Formula; Method; Energy of formation [eV per atom]; lab value
C14 CdCu₂; r2SCAN meta-GGA; 0.00; CdCu2 (MgZn2 type (C14), P63/mmc): formation enthalpy -6.4 kJ/mol (298 K)